Compound, Space group, Case, Method, Remark, Result
orthorhombic Cs₆Li₅AlAs₂Te₂Se₂, "Pccm, orthorhombic", -, HSE06, -, theoretical minimum direct band gap 2.46 eV; theoretical band gap in the presence of spin-orbit coupling 2.34 eV
hexagonal Rb₃Rh₂I₉, "P6₃/m, hexagonal", -, vdW-DF-cx, -, magnetic moment per atom 0.00 μB/atom
Lu3Zr13C14, Pm-3m, -, r²SCAN, -, compression modulus 192 GPa
orthorhombic ScCu₃Al₂, "Cmmm, orthorhombic", -, r²SCAN, -, theoretical E_g 0.00 eV
tetragonal La₂BiInO₇, "P4₁22, tetragonal", -, r²SCAN, -, density ρ 7.27 g/cm3; energy above the lowest-energy combination of other phases -27 meV atom⁻¹; E_coh 5.44 eV per atom
MgHg3Te4, P-43m, interstitial H, "the study of a defect (r2SCAN+rVV10, against HSE06's band edges)", -, "defect formation energy for a midgap Fermi level, minimized over the allowed atomic chemical potentials 1.43 eV"
hexagonal ZrTaC₂(101̄1) surface, "P6₃/mmc, hexagonal", -, r²SCAN, -, specific surface energy 2.65 J m-2
Ge2SeS, Pmc21, -, r²SCAN, -, density ρ 4.54 g/cm3; energy above the lowest-energy combination of other phases 46 meV atom⁻¹; E_coh 3.53 eV per atom
hexagonal Co₃Ir, "P6₃/mmc, hexagonal", -, r²SCAN, -, compression modulus 247 GPa
low-temperature Li₃AsO₄(010) surface, -, -, r2SCAN+rVV10, -, ionization energy 6.62 eV
GdScTeO6, P321, -, r²SCAN, the magnetic order is undecided, maximum atomic magnetic moment μ_max 6.85 μB; magnetisation μ_0M 0.70 T; energy change from FM to the most stable non-FM ordering 0.0 meV per magnetic atom
Pd5PbBi, Cm, -, LDA, -, magnetic moment per atom 0.00 μB/atom
rhombohedral Sr₃MgCdAs₂Se₂, "R3m, rhombohedral", -, an optimally tuned hybrid with spin-orbit coupling, -, theoretical E_g 2.18 eV
Sr3Sc2O5Te, P4/mmm, -, r2SCAN+rVV10, -, density ρ 4.94 g/cm3; energy above the lowest-energy combination of other phases 13 meV atom⁻¹; E_coh 6.09 eV per atom
NiW4S8, P-3m1, -, HSE06, -, theoretical E_g 0.64 eV
trigonal Hf₂GeAsS₄(0001) surface, "P3̄m1, trigonal", -, r²SCAN, -, ionization energy 5.51 eV
La2AlRhO6, P21/c, -, r²SCAN, -, modulus of rigidity 80.9 GPa; Young's modulus 213 GPa
GeSiTe3, P-31m, (0001) surface, r2SCAN+rVV10, -, work function 5.10 eV
tetragonal AgCd₂BS₄(103) surface, "I4̄2m, tetragonal", -, r²SCAN, -, specific surface energy 0.43 J m-2
tetragonal Ba₃Sc₂O₅I₂, "I4/mmm, tetragonal", -, r²SCAN, -, density ρ 5.28 g/cm3; energy above the lowest-energy combination of other phases 16 meV atom⁻¹; E_coh 5.69 eV per atom
tetragonal Hg₈GaGe₂AsTe₁₆(111) surface, "P4̄, tetragonal", -, r2SCAN+rVV10, -, specific surface energy 0.36 J m-2
tetragonal Li₂Mg₃₀Zn₈O₃₉, "P4/mmm, tetragonal", neutral oxygen monovacancy, r²SCAN, -, vacancy-induced change in total magnetic moment 0.00 μB
tetragonal NaHf₂Ta₄Bi₂, "I4/mmm, tetragonal", -, "r2SCAN, harmonic", -, "min ω_opt(Γ) (r2SCAN, < 0 if imaginary) 25 cm-1; highest Γ-point phonon frequency without LO-TO splitting (r2SCAN) 160 cm-1; lowest phonon frequency at cell-doubling wave vectors from r2SCAN (negative values denote imaginary modes) 10 cm-1; r2SCAN most negative phonon frequency (0 if no imaginary modes) 0 cm-1; r²SCAN maximum phonon frequency ω_max 160 cm-1; ⟨ω_ph⟩ (r2SCAN) 105 cm-1"
rhombohedral Li₂MgHf₂N₄, "R3̄m, rhombohedral", -, r2SCANh, -, theoretical minimum direct band gap 3.55 eV; theoretical band gap in the presence of spin-orbit coupling 2.53 eV; density ρ 7.98 g/cm3; energy above the lowest-energy combination of other phases 9 meV atom⁻¹
monoclinic TiVTe₄, "P2/m, monoclinic", -, r2SCAN+D4, -, magnetic moment per atom 0.26 μB/atom
trigonal Pd₅Te₆, "P3̄1m, trigonal", -, r²SCAN, -, V/N 22.9 Å³/atom
orthorhombic Ti₂₀S₂₁, "Pmm2, orthorhombic", -, r2SCAN+D3, -, E_form -1.68 eV per atom
tetragonal BeSiB₂N₄, "I4̄, tetragonal", interstitial fluorine atom, "the study of a defect (r2SCAN, against HSE06's band edges)", -, "defect formation energy for a midgap Fermi level, minimized over the allowed atomic chemical potentials 8.56 eV; fluorine interstitial defect formation energy relative to the pure element, with the Fermi level at midgap 4.27 eV"
cubic Co₂₁Ge₂C₆, "Fm3̄m, cubic", -, PBEsol, -, maximum atomic magnetic moment μ_max 1.64 μB; magnetisation μ_0M 0.71 T; absolute spin polarisation at the Fermi level 15 %; energy change from FM to the most stable non-FM ordering 25 meV per magnetic atom
tetragonal TiNb₄Mo₃Te, "P4/nmm, tetragonal", -, rev-vdW-DF2, -, theoretical E_g 0.00 eV
rhombohedral ZnSbO₃Cl, "R3̄, rhombohedral", -, r2SCAN+rVV10, -, compression modulus 26 GPa
Nb9B2N8, P-6m2, (10-13) surface, r²SCAN, -, specific surface energy 2.70 J m-2